DFT results

[r²SCAN+D3(BJ)] MgZnNBr [R3m], at 0.5 GPa: electron effective mass = 0.19 electron masses
[MS2] orthorhombic CdMgO4Zn2 [Amm2], -2.4% isotropic strain within the (001) plane: electron effective mass = 0.18 electron masses
[vdW-DF2] Li2CdZnF6 [R3]: electron effective mass = 0.53 electron masses
[r2SCAN] orthorhombic AsB3Sb2 [Imm2]: electron effective mass = 0.30 electron masses
[r2SCAN] rhombohedral hafnium titanate [R-3m]: electron effective mass = 1.14 electron masses
[WC] SnSi7C8 [P3m1]: electron effective mass = 0.39 electron masses
[LAK] rhombohedral Al2LaO6Y [R32], -1.5% (0001) biaxial strain, out-of-plane dimension fixed: electron effective mass = 1.08 electron masses
[r2SCAN] rhombohedral Ga3GdO6 [R3]: electron effective mass = 0.29 electron masses
[rVV10] PbZnS2 [P-6m2] (remark: doubtful): electron effective mass = 0.19 electron masses
[LDA] monoclinic GeO8Si3 [C2]: electron effective mass = 0.58 electron masses
[PBEsol] trigonal Al2AsP [P3m1], -1.5% isotropic strain within the (11-20) plane: electron effective mass = 0.34 electron masses
[r2SCAN] monoclinic As4LaMg4Na [P2/m]: electron effective mass = 0.42 electron masses
[PBEsol] orthorhombic GeO8Sn3 [Cmmm]: electron effective mass = 0.18 electron masses
[r2SCAN] α-tin selenide [Pnma], +2.25% [010] uniaxial strain: electron effective mass = 0.22 electron masses
[PBE] orthorhombic AlAsIn2P2 [Imm2]: electron effective mass = 0.08 electron masses
[PBEsol] orthorhombic CuRbS4Y2 [Cmcm]: electron effective mass = 0.70 electron masses
[PBEsol] monoclinic AlLaO8Ta2 [P2] (remark: doubtful): electron effective mass = 2.80 electron masses
[r2SCAN] rhombohedral scandium aluminate [R3c] (remark: doubtful): electron effective mass = 3.04 electron masses
[rVV10] orthorhombic germanium disulfide [Ibam], +2.4% (001) biaxial strain, out-of-plane dimension fixed: electron effective mass = 0.65 electron masses
[PBE] ZrSiO4 [P21/m]: electron effective mass = 1.65 electron masses
[PBEsol] tetragonal K2NbO6Sb [P4/mmm]: electron effective mass = 0.23 electron masses
[PBE] trigonal MgO2Zn [P3m1], +1% isotropic strain within the (0001) plane: electron effective mass = 0.26 electron masses
[PBE] tetragonal Ba2O6SnTi [P4/mmm], -1% isotropic strain within the (110) plane (remark: doubtful): electron effective mass = 0.42 electron masses
[SCAN] rhombohedral BiNa2O6Sb [R3], +1% (0001) biaxial strain, out-of-plane dimension fixed: electron effective mass = 0.44 electron masses
[PBE+D3(BJ)] InGa3Se2S2 [P3m1], at 4 GPa: electron effective mass = 0.38 electron masses
[PBEsol] platinum diselenide, 2D form: electron effective mass = 0.28 electron masses
[LDA] hexagonal boron nitride [P-6m2] (remark: doubtful: the k-points may have missed a band edge, or a crossing of bands): electron effective mass = 0.82 electron masses
[r²SCAN+rVV10] hexagonal CsMgCl3 [P63/mmc]: electron effective mass = 0.37 electron masses
[GLLB-SC] trigonal C2SiSn [P3m1]: electron effective mass = 0.34 electron masses
[PBE+D3(BJ)] rhombohedral I6Mg2Pb [R3m], -2.4% [0001] uniaxial strain, lateral dimensions fixed: electron effective mass = 0.57 electron masses
[PBE] cubic silver tantalate [Pm-3m], -3% (001) biaxial strain, out-of-plane dimension fixed: electron effective mass = 0.34 electron masses
[LDA] cubic calcium titanate [Pm-3m], 1.5 GPa: electron effective mass = 0.49 electron masses